Simulation summary

| Crystal | Case | Theory | Remark | Result |
|---|---|---|---|---|
| amorphous SiO2 surface with an OH density of 4.1 nm⁻² | reaction O-H* + O-Sb(NMe2)2* → (O)2Sb(NMe2)* + HNMe2 (later ligand exchange; following O-H* + Sb(NMe2)3 → O-Sb(NMe2)2* + HNMe2; the grafted Sb is bonded to one O of the surface), 1.45 nm² slab cell | HSE06-D3(BJ)//r2SCAN+rVV10 | r2SCAN+rVV10 missed its lab check on barriers; may be largely strain; one patch of a glass that a learned potential made | activation barrier 0.22 eV; backward barrier from the adsorbed products 0.19 eV; overall kinetic barrier for reaction and desorption (largest cumulative climb between any state and a later one) 0.82 eV |
| β-Si3N4(0001) with a NH2 coverage of 6.0 nm⁻² and a NH coverage of 6.0 nm⁻² | etch step (*N)2SiF2 + HF(g) → (*N)SiF3 + *NH (HF breaking the Si-N back bond; once the site has reacted with 1 HF; the site also has a dative bond to *NH2), lateral cell area of 1.50 nm² | ωB97M-V//r2SCAN+rVV10 | r2SCAN+rVV10 missed its lab check on barriers; a higher saddle may lie on the way | energy barrier from the adsorbed state 1.09 eV; relative energy of the transition state, with the separated reactants as zero 0.34 eV; barrier height for the reverse reaction 1.30 eV |
| vitreous Hf2Si2O5N2 | reaction Si-O + HBr → Si-Br + H-O of one molecule with one Si-O bond, at the bond with the lowest TS energy found | r2SCAN on r2SCAN+rVV10 geometries | barely checked against measurements; a learned potential made the glass; probably about 0.2 eV too low, to judge by coupled cluster on molecules; the search is unsure in glasses with a metal; the molecule may have easier ways to react; the attacked bond doesn't fully break; includes the molecule's move from another atom, where it may react more easily | activation barrier ΔE‡ referenced to the molecule's most stable precursor state at the bond 0.42 eV |
| fluorinated wurtzite ZnO(10-10) with 11.9 F/nm² | ligand transfer F* + TiBr4 → Br* + TiFBr3, which hands Br to a top Zn atom (originally bonded to 4 F and 1 O), lateral cell area of 1.34 nm² | ωB97M-V//r2SCAN+rVV10 | r2SCAN+rVV10 missed its lab check on barriers; a higher saddle may lie on the way; a ligand has nearly transferred in the adsorbed state; a lower path may exist; the barrier may be largely the molecule's release from another site; the surface is metastable, as it has a lower form | energy barrier from the adsorbed state 0.99 eV; overall barrier height with desorption, max(Ej − Ei) for state j after state i 0.99 eV |
| AlN(10-10) surface without adsorbates | reaction TiCl4 → TiCl3* + Cl* (dissociative adsorption), 0.93 nm² slab cell | rev-vdW-DF2//r2SCAN+rVV10 | r2SCAN+rVV10 missed its lab check on barriers; other bonds change too; the saddle covers only part of the step | Ea (relative to the path's starting point) 1.23 eV; ΔE‡ measured from the infinitely separated reactants -3.10 eV; reverse activation barrier Ea(rev) 0.63 eV |
| β-ZrF4(100) with one added ZrF4 unit | ligand transfer F* + TiCl4 → Cl* + TiFCl3, which hands Cl to the added Zr atom (originally bonded to 6 F; already with 2 Cl in place of as many F), 1.54 nm² cell | HSE06-D3(BJ)//r2SCAN+rVV10 | r2SCAN+rVV10 missed its lab check on barriers; no saddle was found; other bonds change too | energy barrier from the adsorbed state 0.97 eV; overall barrier height with desorption, max(Ej − Ei) for state j after state i 0.97 eV |
| rutile TiO2(110) after surface fluorination to a terminal F coverage of 5.2/nm² and a bridging F coverage of 5.2/nm² | etch step *TiF + *O + HF(g) + H2O(g) → *TiF-F + *O-H + H2O(g) (HF splitting its H-F bond over TiF and O, with H2O as the proton's relay), lateral cell area of 1.15 nm² | rev-vdW-DF2//r2SCAN+rVV10 | not checked against measurements; a higher saddle may lie on the way; sensitive to the slab's thickness; the saddle covers only a later part of the step; the surface is metastable, as it has a lower form | energy barrier from the adsorbed state 0.85 eV; relative energy of the transition state, with the separated reactants as zero 0.13 eV |
| Si0.5Ge0.5(100) surface with OH on the Si atom and H on the Ge atom of every dimer, on alternating sides of the dimer row | etch step (*Ge)2(*GeH)Si(OH) + HF(g) + HF(g) → (*Ge)2(*GeH)SiF + HF(g) + H2O(g) (HF replacing OH, with a second HF as the proton's relay), site: Si, initial bonds: O 1.66 Å, Ge 2.39 Å, Ge 2.39 Å, Ge 2.46 Å, bond broken: 1.66 Å, cell area: 1.22 nm² | r2SCAN+rVV10 | this method missed its lab check on barriers; one random arrangement of the alloy | activation energy Ea with respect to the adsorbed reactant state 1.00 eV; overall barrier height (greatest energy of any state above any preceding one, desorption steps included) 1.05 eV |
| hydrogen-terminated silicon (110) with one Si-H bond per top-layer atom | etch step (*Si)SiF3 + HCl(g) → *SiH + SiClF3(g) (HCl breaking the last Si-Si back bond; once the site has reacted with 2 HF), periodic slab with a lateral area of 1.25 nm² | r2SCAN+rVV10 | this method missed its lab check on barriers; a lower path may exist | activation energy Ea with respect to the adsorbed reactant state 2.69 eV; transition-state energy minus the sum of the isolated reactant energies 2.51 eV |
| Ge(111) surface with Cl termination | reaction BH3(g) + Cl* → BH2* + HCl(g) (exchange with a surface group; the two bonds swap partners) at a surface Ge atom, 1.25 nm² slab cell | r2SCAN+rVV10 | not checked against measurements | energy barrier measured from the adsorbed state 1.91 eV; ΔE‡ measured from the infinitely separated reactants 1.66 eV; backward barrier from the adsorbed products 1.49 eV; overall kinetic barrier for reaction and desorption (largest cumulative climb between any state and a later one) 1.91 eV |
| monoclinic HfO2(001) bearing 7.6 bridging OH per nm² (hydroxylated) | reaction O-AlMe(OiPr)* + H2O → O-Al(OH)(OiPr)* + CH4 (co-reactant's ligand exchange; following O-H* + AlMe2(OiPr) → O-AlMe(OiPr)* + CH4; the grafted Al is bonded to two O and one OH of the surface), periodic cell with a 1.06 nm² cross section | HSE06-D3(BJ)//r2SCAN+rVV10 | r2SCAN+rVV10 missed its lab check on barriers; the barrier may be largely the molecule's release from another site | reaction barrier with respect to the adsorbed initial state 1.18 eV; energy of the activated complex with the isolated reactants taken as zero 0.16 eV; backward activation energy from the adsorbed product complex 1.95 eV |
| clean (110) surface of GaAs | reaction CBr4(g) → CBr3* + Br* (dissociative adsorption; CBr3 goes to the As atom and Br to the Ga atom) at two top atoms that face each other across a trough (bare Ga and bare As), 1.35 nm² slab cell | HSE06-D3(BJ)//r2SCAN+rVV10 | r2SCAN+rVV10 missed its lab check on barriers; a spin crossing wasn't calculated; its electronic state is in doubt | energy barrier measured from the adsorbed state 0.61 eV; ΔE‡ measured from the infinitely separated reactants -0.25 eV; reverse activation barrier Ea(rev) 1.80 eV; overall activation energy, largest rise from any state to a later one 0.61 eV |
| amorphous form of AlF3 | ligand transfer F* + AlH(CH3)2 → H* + AlF(CH3)2, which hands H to a top Al atom (originally bonded to 5 F), lateral cell area of 1.39 nm² | HSE06-D3(BJ)//r2SCAN+rVV10 | r2SCAN+rVV10 missed its lab check on barriers; a higher saddle may lie on the way; one site of one small amorphous model; the barrier may be largely the molecule's release from another site | energy barrier from the adsorbed state 0.98 eV; relative energy of the transition state, with the separated reactants as zero -0.93 eV; backward barrier from the adsorbed product state 0.49 eV |
| amorphous Si2N2O surface with 1.7 NH2/nm², 3.4 OH/nm² and 3.4 NH/nm² | etch step (*N)(*O)2Si(NH2) + HF(g) → (*N)(*O)2SiF + NH3(g) (HF replacing NH2, with a neighbouring group of the surface as the proton's relay), Si site, starting coordination 2 O (1.63, 1.64 Å) + 2 N (1.71, 1.72 Å), rupture of the 1.71 Å bond, lateral cell area 1.18 nm² | r2SCAN+rVV10 | this method missed its lab check on barriers; its edge-sharing tetrahedra may be unusually reactive; one patch of a glass that a learned potential made; one site of one small amorphous model; the surface is metastable, as it has a lower form | activation energy Ea with respect to the adsorbed reactant state 0.70 eV; transition-state energy minus the sum of the isolated reactant energies -0.29 eV; Ea,rev (from an intermediate) 1.07 eV |
| clean tungsten (110) surface | reaction Me* + H* → CH4 (ligand's removal by adsorbed hydrogen; following CH4 → Me* + H*), 1.13 nm² slab cell | rev-vdW-DF2//r2SCAN+rVV10 | not checked against measurements | energy barrier measured from an intermediate 1.56 eV; Ea,rev (from an intermediate) 0.74 eV |
| bare diamond(100), with symmetric dimers (2×1) | etch step NF3(g) → F (on 1 C) + NF2 (near the surface, with no covalent bond to it) (NF3 breaking its N-F bond), 1.01 nm² cell | rev-vdW-DF2//r2SCAN+rVV10 | not checked against measurements; its electronic state is in doubt; r2SCAN+rVV10's magnetism here may be an artefact | activation energy Ea with respect to the adsorbed reactant state 0.26 eV; transition-state energy minus the sum of the isolated reactant energies 0.11 eV; overall activation energy (maximum energy increase from any state to any subsequent state) 0.26 eV |